{"formula": "Cu₃MoO₃", "sg": "No. 65", "xc": "r2SCAN", "net magnetic moment [μB/atom]": 0.00}